Computed values

## CdHgZnTe3 [P3m1]
LDA results
theoretical bandgap energy: 0.00 eV

## gallium arsenide (GaAs), under +4.5% shear between [110] and [001]
Tersoff (force field) results
energy relative to the unstrained structure: 5.592 meV atom⁻¹
shearing stress: 1.762 GPa

## AgNiCu2Al4 intermetallic [Pmmm, no. 47], under biaxial strain of +1.5% in the (001) plane
PBE results
average DOS within approximately ±0.2 eV of the Fermi level: 0.225 states/eV per atom
energy relative to the unstrained structure: 2.602 meV atom⁻¹
average in-plane normal stress (+ tensile, − compressive): 1.844 GPa

## iridium silicide (Ir2Si) [P63/mmc, no. 194], at a pressure of 20 GPa
LDA results
volume per atom: 12.6 Å3/atom

## Mo3Mn3IrPd intermetallic [Pm, no. 6]
LDA results
theoretical bandgap energy: 0.00 eV

## FeO6Pb2Te [Fm-3m, no. 225]
PBE results
remark: doubtful
average DOS within approximately ±0.2 eV of the Fermi level: 0.171 states/eV per atom
spin polarisation of the electronic states near the Fermi level: -83.10 %

## barium calcium titanium oxide (BaCaTi2O6) [Amm2, no. 38]
PBEsol results
volume per atom: 12.5 Å3/atom

## CrHg6 intermetallic [Fm-3m, no. 225]
PET-OMat-S (machine-learned potential) results
remark: without LO-TO splitting
highest phonon wavenumber at q = 0 (without LO–TO splitting): 106 cm⁻¹